Task: estimate the transition-state theory on rev-vdW-DF2//r²SCAN+rVV10 result for the reaction [C4H9S]* + RuCpEt(CO)2 → Et* + [C4H9S]Ru(C5H5)(CO)2 (RuCpEt(CO)2 = dicarbonyl(cyclopentadienyl)(ethyl)ruthenium) at a full inhibitor layer of butanethiol (bound by BuSH → C4H9S* + ½ H2; 6.1 per nm²), less one molecule per cell, on clean (111) facet of Cu (at a gas pressure of 10 Pa, in a 1.48 nm² simulation cell) (remark: not checked against measurements; from a constrained structure, not a true saddle; with estimated vibrations).
Answer: log10 of the surface reaction rate constant relative to the adsorbed state, k in s⁻¹, T = 250 °C -30.8

Q: What does transition-state theory on HSE06-D3(BJ)//r²SCAN+rVV10 give for the reaction O-H* + Y(MeCp)3 → O-Y(MeCp)2* + MeCpH (Y(MeCp)3 = tris(methylcyclopentadienyl)yttrium) at a full inhibitor layer of aniline (bound by aniline + OH* → C6H6N* + H2O; 4.2 per nm²), less one molecule per cell, on amorphous HfO2 with 6.7 OH per nm² (1.19 nm² cell, gas at 10 Pa) (remark: not checked against measurements; a surface atom is drawn up, over an unknown barrier; an unconfirmed saddle; one patch of a glass that a learned potential made; with estimated vibrations)?
A: The log10 of the surface reaction rate constant relative to the adsorbed state, k in s⁻¹, T = 250 °C is -12.9.

Task: estimate the transition-state theory on ωB97M-V//r²SCAN+rVV10 result for the reaction O-[C4H12NSi]* + Mo(NtBu)2(NMe2)2 → O-Mo(NtBu)2(NMe2)* + [C4H12NSi]NMe2 (Mo(NtBu)2(NMe2)2 = bis(tert-butylimido)bis(dimethylamido)molybdenum) at a full inhibitor layer of bis(dimethylamino)dimethylsilane (bound by SiMe2(NMe2)2 + H* → SiC4H12N* + C2H7N; 1.8 per nm²), less one molecule per cell, on amorphous Al2O3 with 7.2 OH per nm² (1.11 nm² cell, gas at 10 Pa) (remark: not checked against measurements; an unconfirmed saddle; crowded by its periodic images; one patch of a glass that a learned potential made; other bonds change too; the slab has a lower form; with estimated vibrations).
Answer: log10 of the surface reaction rate constant relative to the adsorbed state, k in s⁻¹, T = 250 °C -4.7

Q: What does transition-state theory on HSE06-D3(BJ)//r²SCAN+rVV10 give for the reaction O-[C10H23Si]* + HfCp(NMe2)3 → O-Hf(C5H5)(NMe2)2* + [C10H23Si]NMe2 (HfCp(NMe2)3 = (cyclopentadienyl)tris(dimethylamido)hafnium) at a full inhibitor layer of (dimethylamino)dimethyl(octyl)silane (bound by SiMe2(nOct)(NMe2) + H* → SiC10H23* + C2H7N; 2.8 per nm²), less one molecule per cell, on a-SiO₂ slab with 4.1 surface OH per nm² (at a gas pressure of 10 Pa, in a 1.45 nm² simulation cell) (remark: not checked against measurements; one patch of a glass that a learned potential made; the reference layer relaxed to a lower form; the slab has a lower form; with estimated vibrations)?
A: The log10 of the surface reaction rate constant relative to the adsorbed state, k in s⁻¹, T = 250 °C is -20.2.

Task: estimate the transition-state theory on rev-vdW-DF2//r²SCAN+rVV10 result for the reaction RuO4 → RuO4* (between the inhibitors) at a full inhibitor layer of ethanethiol (bound by EtSH → C2H5S* + ½ H2; 6.3 per nm²) on bare Ru(0001) (1.57 nm² cell, gas at 10 Pa) (remark: not checked against measurements; each molecule is taken to wait as the bound ion; from a constrained structure, not a true saddle; the adsorbed precursor is ionized, so this holds only at about one per cell; the inhibitors move aside, over an unknown barrier; the top may be a constrained point on the way into the layer; with estimated vibrations).
Answer: log10 of the surface reaction rate constant relative to the adsorbed state, k in s⁻¹, T = 250 °C 1.4

Task: estimate the transition-state theory on rev-vdW-DF2//r²SCAN+rVV10 result for the reaction C5H13O2Si* + H2 → C5H14O2Si + H* at a full inhibitor layer of trimethoxy(propyl)silane (bound by Si(nPr)(OMe)3 + H* → SiC5H13O2* + CH4O; 1.8 per nm²) on TiN(111), with a full layer of O in the places of the next N, and H on one O in three (1.62 nm² cell, gas at 10 Pa) (remark: r2SCAN+rVV10 missed its lab check on layers' densities and losses; a lower path may exist; with estimated vibrations).
Answer: log10 of the surface reaction rate constant relative to the adsorbed state, k in s⁻¹, T = 250 °C -16.6

Q: What does transition-state theory on rev-vdW-DF2//r²SCAN+rVV10 give for the reaction [C2H3O2]* + MoO2(acac)2 → acac* + [C2H3O2]MoO2(acac)* (MoO2(acac)2 = bis(acetylacetonato)dioxomolybdenum) at a full inhibitor layer of acetic acid (bound by AcOH → C2H3O2* + ½ H2; 7.4 per nm²), less one molecule per cell, on clean (110) facet of W (at a gas pressure of 10 Pa, in a 1.48 nm² simulation cell) (remark: not checked against measurements; from a constrained structure, not a true saddle; its electronic state is in doubt; with estimated vibrations)?
A: The log10 of the surface reaction rate constant relative to the adsorbed state, k in s⁻¹, T = 250 °C is -54.5.

Task: estimate the transition-state theory on rev-vdW-DF2//r²SCAN+rVV10 result for the reaction Si3H8 → SiH2(SiH3)* + SiH3* on clean germanium (100) surface with p(2×2) ordering of buckled dimers (at a gas pressure of 10 Pa, in a 1.28 nm² simulation cell) (remark: this method missed its lab check on sticking probabilities; a lower path may exist; with estimated vibrations).
Answer: log10 of the surface reaction rate constant relative to the adsorbed state, k in s⁻¹, T = 250 °C 4.7

Q: What does transition-state theory on HSE06-D3(BJ)//r²SCAN+rVV10 give for the reaction [C4H9S]* + Ru(tmm)(CO)3 → [C4H9S]Ru(tmm)(CO)2* + CO (Ru(tmm)(CO)3 = tricarbonyl(trimethylenemethane)ruthenium) at a full inhibitor layer of butanethiol (bound by BuSH + OH* → C4H9S* + H2O; 5.7 per nm²), less one molecule per cell, on wurtzite-type CoO(0001) surface with a bridging OH coverage of 5.7 nm⁻² (model of the native oxide of Co) (at a gas pressure of 10 Pa, in a 1.40 nm² simulation cell) (remark: not checked against measurements; from a constrained structure, not a true saddle; with estimated vibrations)?
A: The log10 of the surface reaction rate constant relative to the adsorbed state, k in s⁻¹, T = 250 °C is -29.8.

Q: What does transition-state theory on HSE06-D3(BJ)//r²SCAN+rVV10 give for the reaction Ru(chd)(CO)2* + H2 → RuH(CO)2(chd·H)* on amorphous MoO3 with 4.1 OH per nm² (a model of molybdenum's native oxide), carrying the product of Ru(chd)(CO)3 → Ru(chd)(CO)2* + CO (1.46 nm² cell, gas at 10 Pa) (remark: not checked against measurements; its electronic state is in doubt; one patch of a glass that a learned potential made; the precursor's own reaction is doubtful; with estimated vibrations)?
A: The log10 of the surface reaction rate constant relative to the adsorbed state, k in s⁻¹, T = 250 °C is 8.1.

Task: estimate the transition-state theory on rev-vdW-DF2//r²SCAN+rVV10 result for the reaction MoO2Cl2 → MoO2Cl* + Cl* at a full inhibitor layer of butylphosphonic acid (bound by BuPO3H2 → PC4H10O3* + ½ H2; 4.8 per nm²) on clean (111) facet of Pt (at a gas pressure of 10 Pa, in a 1.67 nm² simulation cell) (remark: not checked against measurements; from a constrained structure, not a true saddle; the top may be a constrained point on the way into the layer; with estimated vibrations).
Answer: log10 of the surface reaction rate constant relative to the adsorbed state, k in s⁻¹, T = 400 °C 0.9